CoAu2In2 (P-3m1) | SCAN+rVV10 (remark: doubtful: it includes the strain energy of another functional's geometry) | formation energy: -0.09 eV per atom
VMo2PtTe8 (P2/m) | DFT-LDA (remark: doubtful: it includes the strain energy of another functional's geometry) | formation energy: -0.14 eV per atom